| compound | space group | case | functional | remark | result | experiment |
|---|---|---|---|---|---|---|
| HoRh2P2 | P4/nmm | (112) surface plane | DFT (r2SCAN) | - | work function 4.34 eV | - |
| post-perovskite CaPtO3 | - | - | PBE0 | - | static permittivity 11.6 | - |
| HgGa4P4Se | R3m | - | DFT (r2SCAN) | - | density 5.22 g/cm³; energy above competing phases 29 meV/atom; cohesive energy 3.23 eV/atom | - |
| Zn2TeS | R3m | - | Boltzmann equation in r2SCAN+rVV10 | - | share of the lattice thermal conductivity that is tunnelling between modes at 300 K by the Boltzmann equation in r2SCAN 1.00 %; ratio of the best direction's lattice thermal conductivity to the worst's at 300 K by the Boltzmann equation in r2SCAN 1.13; lattice thermal conductivity in its worst direction at 300 K by the Boltzmann equation in r2SCAN 9.54 W/(m K); mean width of the phonons, as a share of their frequency, at 300 K by the Boltzmann equation in r2SCAN 2.20 %; mean lattice thermal conductivity at 300 K by the Boltzmann equation in r2SCAN 10.39 W/(m K) | - |
| LaAuO2 | R-3m | (01-12) surface plane | DFT (r2SCAN) | - | ionization energy 4.84 eV | - |
| HfPtSn | F-43m | - | r2SCAN+rVV10 | - | net moment 0.00 μB/atom | - |
| ErNbN2 | P6_3/mmc | - | r2SCAN+rVV10 | - | shear modulus 182 GPa; Young's modulus 444 GPa | - |
| Li2SrBr4 | C2/m | - | r2SCAN+rVV10 | - | net moment 0.00 μB/atom | - |
| NbMo5 | Cmmm | - | DFT (r2SCAN) | - | net moment 0.00 μB/atom | - |
| TiSn9O20 | Cmmm | - | DFT (r2SCAN) | - | density 6.66 g/cm³; energy above competing phases 10 meV/atom; cohesive energy 4.99 eV/atom | - |
| MgCdSeS | P3m1 | (10-10) surface plane | DFT (r2SCAN) | - | surface energy 0.44 J/m2 | - |
| Ge8Se7S | P-1 | - | Boltzmann equation in r2SCAN+rVV10 | - | ratio of the best direction's lattice thermal conductivity to the worst's at 300 K by the Boltzmann equation in r2SCAN 4.47; lattice thermal conductivity in its worst direction at 300 K by the Boltzmann equation in r2SCAN 1.49 W/(m K); mean width of the phonons, as a share of their frequency, at 300 K by the Boltzmann equation in r2SCAN 0.90 %; mean lattice thermal conductivity at 300 K by the Boltzmann equation in r2SCAN 3.72 W/(m K) | - |
| Nb2Pd8Pt | C2/m | - | DFT (r2SCAN) | - | density 12.18 g/cm³; energy above competing phases 16 meV/atom; cohesive energy 5.06 eV/atom; states at Fermi level 0.64 per eV per atom | - |
| orthorhombic CaVO3 | - | - | DFT (r2SCAN) | - | density 4.33 g/cm³; energy above competing phases -14 meV/atom; cohesive energy 6.08 eV/atom | density 4.291 g/cm³ (perovskite type, X-ray cell volume) |
| Pb4SeS3 | R-3m | - | Boltzmann equation in r2SCAN+rVV10 | - | mean width of the phonons, as a share of their frequency, at 300 K by the Boltzmann equation in r2SCAN 9.66 % | - |
| ZrNi4Pt | F-43m | - | DFT (r2SCAN) | - | largest atomic moment 0.38 μB; magnetisation 0.20 T; size of the spin polarisation at Fermi level 48 %; lead of parallel spins over the best other order 11 meV per magnetic atom | - |
| Zr4Rh7Ge6 | Im-3m | - | r2SCAN with the coupling to phonons | - | Sommerfeld coefficient γ in r2SCAN, with any correction for spin-orbit coupling 17.33 mJ/(mol K²) | - |
| GdPd2Si | Pnma | - | Meep, on r2SCAN | - | wire-grid extinction ratio at 365 nm 25.1 dB; wire-grid transmittance at 365 nm 65 % | - |
| Chevrel-phase NdMo6S8 | - | wavelength: 633, thickness: 10 | r2SCAN+rVV10, for the best-conducting or the mean polarisation | above a zero of ε1 at 0.53 eV that is too damped to count | energy of the lowest plasmon for the best-conducting or the mean polarisation 20.50 eV | - |
| La4Mg | I4/m | - | DFT (r2SCAN) | - | density 5.64 g/cm³; energy above competing phases 38 meV/atom; cohesive energy 3.51 eV/atom; states at Fermi level 1.23 per eV per atom | - |
| HgCd3Te4 | I-42m | (102) surface | r2SCAN+rVV10 | - | surface energy 0.34 J/m2 | - |
| IrBi2 | P2_1/c | - | DFT (r2SCAN) | - | bulk modulus 102 GPa | - |
| Ca2MnSbO6 | C2/m | - | r2SCAN+U | - | energy of formation -2.52 eV/atom | - |
| CaGeSe2 | R-3m | - | hybrid DFT (HSE06) | - | theoretical least direct gap 1.94 eV | - |
| LaRhGa2 | Cmmm | - | DFT-PBEsol | - | energy of formation -0.75 eV/atom | - |
| Nd5Co21B4 | P6/mmm | - | DFT (r2SCAN) | - | energy of formation -0.10 eV/atom | - |
| D022-TiGa3 | I4/mmm | - | DFT (r2SCAN) | - | ratio of the second-greatest to the greatest of the three principal plasma energies 1; share of sunlight that a flat surface absorbs 46 %; transmittance of daylight through a film 10 nm thick 15 %; plasmonic quality −ε1/ε2 at 633 nm 0.00; reflectance at 633 nm 51 %; contrast of the reflectance between polarisations at 633 nm 4 points | - |
| Cs2Li2SiO4 | P-1 | - | hybrid DFT (HSE06) | - | theoretical band gap 5.54 eV | - |
| orthorhombic chromium(III) vanadate | - | - | Boltzmann equation in the hybrid HSE06 | without scattering by spins | ratio of the best direction's lattice thermal conductivity to the worst's at 300 K by the Boltzmann equation in HSE06 1.12; lattice thermal conductivity in its worst direction at 300 K by the Boltzmann equation in HSE06 26.73 W/(m K); mean lattice thermal conductivity at 300 K by the Boltzmann equation in HSE06 28.35 W/(m K) | - |
| GeSb3Te6 | R3 | - | DFT (r2SCAN) | - | ratio of the second-greatest to the greatest of the three principal plasma energies 1; share of sunlight that a flat surface absorbs 43 %; plasmonic quality −ε1/ε2 at 1064 nm 0.00; reflectance at 1064 nm 52 %; contrast of the reflectance between polarisations at 1064 nm 1 points | - |
| ZnMnGeO4 | Pnma | - | hybrid DFT (HSE06) | with a line 88% as strong at 430 cm⁻¹ | frequency of the strongest infrared line in HSE06 331 cm⁻¹ | - |
| BaCaCu2O4 | P4/mmm | - | Boltzmann equation in r2SCAN+U | - | share of the lattice thermal conductivity that is tunnelling between modes at 300 K by the Boltzmann equation in r2SCAN+U 5.29 %; mean width of the phonons, as a share of their frequency, at 300 K by the Boltzmann equation in r2SCAN+U 2.92 % | - |